Calculated properties

## FeCu2Al4 (R3m), R3m order with 50% unlike pairs
DFT-PBEsol results
volume: 14 Å³ per atom

## C4H8N3O4As (P1, No. 1), at 1 GPa
r²SCAN+D3(BJ) results
volume: 9 Å³ per atom

## Nb2Pb (I4/mmm)
DFT-PBEsol results
electronic density of states near the Fermi level (within about 0.2 eV): 0.470 states/eV per atom
Fermi velocity averaged over the Fermi surface: 4.505 10⁵ m/s
Voigt–Reuss–Hill shear modulus: 78.27 GPa
modulus of elasticity (Hill average): 200.6 GPa
C11: 239.2 GPa
C12: 121.7 GPa

## CoCl3 (cobalt trichloride) (C2/m, No. 12)
QSGW results
energy at which optical absorption first reaches 10 per micrometre: 4.981 eV
reflectance R at λ = 589 nm: 12.78 %
index of refraction at 589 nm: 2.113
589 nm extinction coefficient: 0.000
index of refraction at 193 nm: 2.822
193 nm extinction coefficient: 1.474